Calculated properties

[optB88-vdW//rev-vdW-DF2] reaction 4 CuAl2(s) + AlH3(N(CH3)3)(g) → Al4C3(s) + 4 CuAl(s) + AlN(s) + 6 H2(g) (remark: this method missed its lab check, putting depositions too far uphill): reaction energy (electronic) = -3.58 eV, Gibbs free energy change at 200 °C for gaseous reactants and products each at 1 bar = -6.97 eV, Gibbs free energy change at 300 °C for gaseous reactants and products each at 1 bar = -7.46 eV, Gibbs free energy change at 400 °C for gaseous reactants and products each at 1 bar = -7.96 eV
[optB88-vdW//rev-vdW-DF2] reaction Ni(iPr-dad)2(g) + 3 SiH2I2(g) → NiSi2(s) + 2 CH3CN(g) + SiI2(g) + 5 C2H2(g) + 2 HCN(g) + 8 H2(g) + 4 HI(g), iPr-dad: 1,4-diisopropyl-1,4-diazabutadiene (remark: this method missed its lab check, putting depositions too far uphill): reaction energy (electronic) = 22.39 eV, Gibbs free energy change at 200 °C for gaseous reactants and products each at 1 bar = 7.28 eV, Gibbs free energy change at 300 °C for gaseous reactants and products each at 1 bar = 4.66 eV, Gibbs free energy change at 400 °C for gaseous reactants and products each at 1 bar = 2.02 eV
[r²SCAN+rVV10//rev-vdW-DF2] reaction Ru(EtCp)2(g) + 7 N2H4(g) → Ru(s) + 14 HCN(g) + 16 H2(g) (remark: this method missed its lab check, putting depositions too far uphill): reaction energy (electronic) = 20.00 eV, Gibbs free energy change at 200 °C for gaseous reactants and products each at 1 bar = 0.70 eV, Gibbs free energy change at 300 °C for gaseous reactants and products each at 1 bar = -2.40 eV, Gibbs free energy change at 400 °C for gaseous reactants and products each at 1 bar = -5.54 eV
[rev-vdW-DF2] reaction 3 Ir(C2H4)2Cp(g) + 5/3 Si3H8(g) → Ir3Si5(s) + 3 CpH(g) + 6 C2H4(g) + 31/6 H2(g) (remark: this method missed its lab check, putting depositions too far uphill): reaction energy (electronic) = -6.32 eV, Gibbs free energy change at 200 °C for gaseous reactants and products each at 1 bar = -12.42 eV, Gibbs free energy change at 300 °C for gaseous reactants and products each at 1 bar = -13.61 eV, Gibbs free energy change at 400 °C for gaseous reactants and products each at 1 bar = -14.78 eV
[r²SCAN+rVV10//rev-vdW-DF2] reaction MoF₆(g) + 7/6 Si₃H₈(g) → MoSi₂(s) + 3/2 SiF₄(g) + 14/3 H₂(g) (remark: this method missed its lab check, putting depositions too far uphill): reaction energy (electronic) = -8.82 eV, Gibbs free energy change at 200 °C for gaseous reactants and products each at 1 bar = -10.76 eV, Gibbs free energy change at 300 °C for gaseous reactants and products each at 1 bar = -11.12 eV, Gibbs free energy change at 400 °C for gaseous reactants and products each at 1 bar = -11.49 eV
[r²SCAN+rVV10//rev-vdW-DF2] reaction Ir(C2H4)2Cp(g) + 20 N2O(g) → Ir(s) + 9 CO2(g) + 9/2 H2(g) + 20 N2(g) + 2 H2O(g) (remark: this method missed its lab check, putting depositions too far uphill): reaction energy (electronic) = -48.96 eV, Gibbs free energy change at 200 °C for gaseous reactants and products each at 1 bar = -60.37 eV, Gibbs free energy change at 300 °C for gaseous reactants and products each at 1 bar = -62.41 eV, Gibbs free energy change at 400 °C for gaseous reactants and products each at 1 bar = -64.49 eV
[optB88-vdW//rev-vdW-DF2] reaction 5 MoF6(g) + 13 SiH3CH3(g) → Mo5Si3(s) + 10 SiF3CH3(g) + 39/2 H2(g) + 3 CH3(g) (remark: this method missed its lab check, putting depositions too far uphill): reaction energy (electronic) = -29.77 eV, Gibbs free energy change at 200 °C for gaseous reactants and products each at 1 bar = -38.22 eV, Gibbs free energy change at 300 °C for gaseous reactants and products each at 1 bar = -39.80 eV, Gibbs free energy change at 400 °C for gaseous reactants and products each at 1 bar = -41.42 eV
[optB88-vdW//rev-vdW-DF2] reaction TiBr4(g) + 1/2 Si2Cl6(g) + 7/2 H2(g) → TiSi(s) + 4 HBr(g) + 3 HCl(g) (remark: this method missed its lab check, putting depositions too far uphill): reaction energy (electronic) = 6.03 eV, Gibbs free energy change at 200 °C for gaseous reactants and products each at 1 bar = 4.56 eV, Gibbs free energy change at 300 °C for gaseous reactants and products each at 1 bar = 4.27 eV, Gibbs free energy change at 400 °C for gaseous reactants and products each at 1 bar = 3.99 eV
[r²SCAN+rVV10//rev-vdW-DF2] the reaction Nb(N(CH3)2)5(g) + 4 SiH3Cl(g) → NbSi2(s) + 5 CH3NCH2(g) + 2 SiCl2(g) + 17/2 H2(g) (remark: this method missed its lab check, putting depositions too far uphill): reaction energy (electronic) = 8.63 eV, Gibbs free energy change at 200 °C for gaseous reactants and products each at 1 bar = 0.61 eV, Gibbs free energy change at 300 °C for gaseous reactants and products each at 1 bar = -0.82 eV, Gibbs free energy change at 400 °C for gaseous reactants and products each at 1 bar = -2.27 eV
[rev-vdW-DF2] reaction RhCl(PF3)2(g) + 1/4 CH3OH(g) + 1/8 O2(g) → Rh(s) + 2 PF3(g) + 1/4 CO2(g) + HCl(g) (remark: this method missed its lab check, putting depositions too far uphill): reaction energy (electronic) = -0.52 eV, Gibbs free energy change at 200 °C for gaseous reactants and products each at 1 bar = -1.94 eV, Gibbs free energy change at 300 °C for gaseous reactants and products each at 1 bar = -2.20 eV, Gibbs free energy change at 400 °C for gaseous reactants and products each at 1 bar = -2.44 eV
[RPBE//rev-vdW-DF2] reaction 2 MoOF4(g) + 6 HI(g) → Mo(s) + MoO2F2(g) + 3 I2(g) + 6 HF(g) (remark: this method missed its lab check, putting depositions too far uphill): reaction energy (electronic) = 2.03 eV, Gibbs free energy change at 200 °C for gaseous reactants and products each at 1 bar = 1.22 eV, Gibbs free energy change at 300 °C for gaseous reactants and products each at 1 bar = 0.96 eV, Gibbs free energy change at 400 °C for gaseous reactants and products each at 1 bar = 0.70 eV
[RPBE//rev-vdW-DF2] the reaction 3/2 TiSi(s) + SiH3Cl(g) → 5/4 TiSi2(s) + 1/4 TiCl4(g) + 3/2 H2(g) (remark: this method missed its lab check, putting depositions too far uphill): reaction energy (electronic) = -0.21 eV, Gibbs free energy change at 200 °C for gaseous reactants and products each at 1 bar = -0.59 eV, Gibbs free energy change at 300 °C for gaseous reactants and products each at 1 bar = -0.66 eV, Gibbs free energy change at 400 °C for gaseous reactants and products each at 1 bar = -0.74 eV
[RPBE//rev-vdW-DF2] deposition of PtSi(s) from Pt(PF₃)₄(g) and 1/2 Si₂H₆(g), releasing 4 PF₃(g) and 3/2 H₂(g) (remark: this method missed its lab check, putting depositions too far uphill): reaction energy (electronic) = 0.15 eV, Gibbs free energy change at 200 °C for gaseous reactants and products each at 1 bar = -2.90 eV, Gibbs free energy change at 300 °C for gaseous reactants and products each at 1 bar = -3.47 eV, Gibbs free energy change at 400 °C for gaseous reactants and products each at 1 bar = -4.03 eV
[r²SCAN+rVV10//rev-vdW-DF2] reaction 23 Mo(s) + Mo(C6H6)2(g) → 12 Mo2C(s) + 6 H2(g) (remark: this method missed its lab check, putting depositions too far uphill): reaction energy (electronic) = -7.42 eV, Gibbs free energy change at 200 °C for gaseous reactants and products each at 1 bar = -11.78 eV, Gibbs free energy change at 300 °C for gaseous reactants and products each at 1 bar = -12.36 eV, Gibbs free energy change at 400 °C for gaseous reactants and products each at 1 bar = -12.97 eV
[rev-vdW-DF2] reaction 3 Al(CH3)3(g) + TiI4(g) → Al3Ti(s) + 5/2 C2H6(g) + 4 CH3I(g) (remark: this method missed its lab check, putting depositions too far uphill): reaction energy (electronic) = 1.27 eV, Gibbs free energy change at 200 °C for gaseous reactants and products each at 1 bar = 0.95 eV, Gibbs free energy change at 300 °C for gaseous reactants and products each at 1 bar = 0.84 eV, Gibbs free energy change at 400 °C for gaseous reactants and products each at 1 bar = 0.74 eV
[optB88-vdW//rev-vdW-DF2] the reaction Rh(acac)(CO)2(g) + 2 SiH2Cl2(g) → RhSi(s) + CH3CCH(g) + SiCl2(g) + CH2CO(g) + 2 CO(g) + 1/2 H2(g) + 2 HCl(g) + H2O(g), acac: acetylacetonate (remark: this method missed its lab check, putting depositions too far uphill): reaction energy (electronic) = 5.88 eV, Gibbs free energy change at 200 °C for gaseous reactants and products each at 1 bar = 1.63 eV, Gibbs free energy change at 300 °C for gaseous reactants and products each at 1 bar = 0.82 eV, Gibbs free energy change at 400 °C for gaseous reactants and products each at 1 bar = 0.02 eV
[r²SCAN+rVV10//rev-vdW-DF2] reaction Al(N(CH3)2)3(g) + Ir(CH2CHCH2)(CO)3(g) → IrAl(s) + 3 CH3NCH2(g) + 3/2 C2H4(g) + 3 CO(g) + H2(g) (remark: this method missed its lab check, putting depositions too far uphill): reaction energy (electronic) = 4.95 eV, Gibbs free energy change at 200 °C for gaseous reactants and products each at 1 bar = -0.27 eV, Gibbs free energy change at 300 °C for gaseous reactants and products each at 1 bar = -1.23 eV, Gibbs free energy change at 400 °C for gaseous reactants and products each at 1 bar = -2.17 eV
[rev-vdW-DF2] reaction 2 Co(acac)3(g) + 9 Al(N(CH3)2)3(g) → Co2Al9(s) + 6 CH3CHCH2(g) + 15 CH3NCH2(g) + 6 C2H4(g) + 12 HCN(g) + 12 CO(g) + 57/2 H2(g), acac: acetylacetonate (remark: this method missed its lab check, putting depositions too far uphill): reaction energy (electronic) = 68.89 eV, Gibbs free energy change at 200 °C for gaseous reactants and products each at 1 bar = 10.43 eV, Gibbs free energy change at 300 °C for gaseous reactants and products each at 1 bar = 0.26 eV, Gibbs free energy change at 400 °C for gaseous reactants and products each at 1 bar = -9.93 eV
[r²SCAN+rVV10//rev-vdW-DF2] the reaction 8 Al(CH3CH(CH2)CH3)3(g) + TaCl5(g) → Al3Ta(s) + 5 Al(CH3CH(CH2)CH3)2Cl(g) + 14 CH3C(CH2)CH3(g) + 7 H2(g) (remark: this method missed its lab check, putting depositions too far uphill): reaction energy (electronic) = 7.46 eV, Gibbs free energy change at 200 °C for gaseous reactants and products each at 1 bar = -6.68 eV, Gibbs free energy change at 300 °C for gaseous reactants and products each at 1 bar = -9.21 eV, Gibbs free energy change at 400 °C for gaseous reactants and products each at 1 bar = -11.75 eV
[optB88-vdW//rev-vdW-DF2] reaction 10/3 IrAl(s) + Ir(Me-amd)(CO)2(g) → 2/3 Al2O3(s) + 2 AlN(s) + 13/3 Ir(s) + 15/4 C(s) + 9/4 CH4(g), Me-amd: N,N'-dimethylacetamidinate (remark: this method missed its lab check, putting depositions too far uphill): reaction energy (electronic) = -10.24 eV, Gibbs free energy change at 200 °C for gaseous reactants and products each at 1 bar = -10.21 eV, Gibbs free energy change at 300 °C for gaseous reactants and products each at 1 bar = -10.17 eV, Gibbs free energy change at 400 °C for gaseous reactants and products each at 1 bar = -10.13 eV
[RPBE//rev-vdW-DF2] reaction Co(Me-amd)2(g) + SiH3CH3(g) → CoSi(s) + HMe-amd(g) + CH3NCNCH3(g) + C2H4(g) + 2 H2(g), HMe-amd: N,N'-dimethylacetamidine, Me-amd: N,N'-dimethylacetamidinate (remark: this method missed its lab check, putting depositions too far uphill): reaction energy (electronic) = -0.22 eV, Gibbs free energy change at 200 °C for gaseous reactants and products each at 1 bar = -2.19 eV, Gibbs free energy change at 300 °C for gaseous reactants and products each at 1 bar = -2.56 eV, Gibbs free energy change at 400 °C for gaseous reactants and products each at 1 bar = -2.93 eV
[RPBE//rev-vdW-DF2] the reaction Ir(acac)3(g) + SiH2Cl2(g) → IrSi(s) + 3/2 CH3CHCH2(g) + 3 CH2CO(g) + 3/2 C2H4(g) + 3/2 CO2(g) + 2 HCl(g), acac: acetylacetonate (remark: this method missed its lab check, putting depositions too far uphill): reaction energy (electronic) = 2.95 eV, Gibbs free energy change at 200 °C for gaseous reactants and products each at 1 bar = -3.54 eV, Gibbs free energy change at 300 °C for gaseous reactants and products each at 1 bar = -4.75 eV, Gibbs free energy change at 400 °C for gaseous reactants and products each at 1 bar = -5.96 eV
[r²SCAN+rVV10//rev-vdW-DF2] reaction 2 Ru(acac)3(g) + 15 H2(g) + 3 SiH4(g) → Ru2Si3(s) + 15 C2H4(g) + 12 H2O(g), acac: acetylacetonate (remark: this method missed its lab check, putting depositions too far uphill): reaction energy (electronic) = -2.28 eV, Gibbs free energy change at 200 °C for gaseous reactants and products each at 1 bar = -7.28 eV, Gibbs free energy change at 300 °C for gaseous reactants and products each at 1 bar = -8.80 eV, Gibbs free energy change at 400 °C for gaseous reactants and products each at 1 bar = -10.24 eV
[RPBE//rev-vdW-DF2] reaction 2 NiSi(s) + NiCl2(g) → 3/2 Ni2Si(s) + 1/2 SiCl4(g) (remark: this method missed its lab check, putting depositions too far uphill): reaction energy (electronic) = -2.79 eV, Gibbs free energy change at 200 °C for gaseous reactants and products each at 1 bar = -2.29 eV, Gibbs free energy change at 300 °C for gaseous reactants and products each at 1 bar = -2.20 eV, Gibbs free energy change at 400 °C for gaseous reactants and products each at 1 bar = -2.10 eV
[rev-vdW-DF2] reaction 15/4 Cu(s) + SiH4(g) → 1/4 Cu15Si4(s) + 2 H2(g) (remark: not checked against measurements): reaction energy (electronic) = -0.49 eV, Gibbs free energy change at 200 °C for gaseous reactants and products each at 1 bar = -1.08 eV, Gibbs free energy change at 300 °C for gaseous reactants and products each at 1 bar = -1.19 eV, Gibbs free energy change at 400 °C for gaseous reactants and products each at 1 bar = -1.31 eV
[r²SCAN+rVV10//rev-vdW-DF2] reaction Rh(s) + O2(g) → RhO2(s) (remark: not checked against measurements): reaction energy (electronic) = -3.03 eV, Gibbs free energy change at 200 °C for gaseous reactants and products each at 1 bar = -2.04 eV, Gibbs free energy change at 300 °C for gaseous reactants and products each at 1 bar = -1.85 eV, Gibbs free energy change at 400 °C for gaseous reactants and products each at 1 bar = -1.66 eV
[optB88-vdW//rev-vdW-DF2] the reaction Ti(C6H6)2(g) + Si2H6(g) → TiSi2(s) + 2 C6H6(g) + 3 H2(g) (remark: this method missed its lab check, putting depositions too far uphill): reaction energy (electronic) = -1.78 eV, Gibbs free energy change at 200 °C for gaseous reactants and products each at 1 bar = -3.41 eV, Gibbs free energy change at 300 °C for gaseous reactants and products each at 1 bar = -3.73 eV, Gibbs free energy change at 400 °C for gaseous reactants and products each at 1 bar = -4.05 eV
[RPBE//rev-vdW-DF2] reaction 7/2 [AlH(CH3)2]2(g) + 1/3 [CuCl]3(g) → CuAl2(s) + 4 Al(CH3)3(g) + Al(CH3)2Cl(g) + 7/2 H2(g) (remark: this method missed its lab check, putting depositions too far uphill): reaction energy (electronic) = 0.25 eV, Gibbs free energy change at 200 °C for gaseous reactants and products each at 1 bar = -3.14 eV, Gibbs free energy change at 300 °C for gaseous reactants and products each at 1 bar = -3.78 eV, Gibbs free energy change at 400 °C for gaseous reactants and products each at 1 bar = -4.43 eV
[RPBE//rev-vdW-DF2] reaction 2 Ni(iPr-dad)2(g) + SiHCl3(g) → Ni2Si(s) + 4 CH3CHCH2(g) + 4 CH3CN(g) + 4 C2H4(g) + 4 HCN(g) + 3 H2(g) + 3 HCl(g), iPr-dad: 1,4-diisopropyl-1,4-diazabutadiene (remark: this method missed its lab check, putting depositions too far uphill): reaction energy (electronic) = 10.20 eV, Gibbs free energy change at 200 °C for gaseous reactants and products each at 1 bar = -6.88 eV, Gibbs free energy change at 300 °C for gaseous reactants and products each at 1 bar = -9.98 eV, Gibbs free energy change at 400 °C for gaseous reactants and products each at 1 bar = -13.08 eV
[r²SCAN+rVV10//rev-vdW-DF2] reaction CoCp(CO)2(g) + 2 Al(C2H5)3(g) → CoAl(s) + Al(C2H5)2Cp(g) + 2 C2H4(g) + 2 C2H6(g) + 2 CO(g) (remark: this method missed its lab check, putting depositions too far uphill): reaction energy (electronic) = 0.59 eV, Gibbs free energy change at 200 °C for gaseous reactants and products each at 1 bar = -2.00 eV, Gibbs free energy change at 300 °C for gaseous reactants and products each at 1 bar = -2.50 eV, Gibbs free energy change at 400 °C for gaseous reactants and products each at 1 bar = -2.99 eV
[optB88-vdW//rev-vdW-DF2] reaction 13 NiSi(s) + Ni(CH2CHCH2)2(g) → 7 Ni2Si(s) + 6 SiC(s) + 5 H2(g) (remark: this method missed its lab check, putting depositions too far uphill): reaction energy (electronic) = -3.31 eV, Gibbs free energy change at 200 °C for gaseous reactants and products each at 1 bar = -6.09 eV, Gibbs free energy change at 300 °C for gaseous reactants and products each at 1 bar = -6.49 eV, Gibbs free energy change at 400 °C for gaseous reactants and products each at 1 bar = -6.87 eV
[rev-vdW-DF2] reaction Co(tmeda)Cl2(g) + Si3H8(g) → CoSi2(s) + tmeda(g) + SiCl2(g) + 4 H2(g), tmeda: tetramethylethylenediamine (remark: this method missed its lab check, putting depositions too far uphill): reaction energy (electronic) = -1.56 eV, Gibbs free energy change at 200 °C for gaseous reactants and products each at 1 bar = -3.92 eV, Gibbs free energy change at 300 °C for gaseous reactants and products each at 1 bar = -4.35 eV, Gibbs free energy change at 400 °C for gaseous reactants and products each at 1 bar = -4.78 eV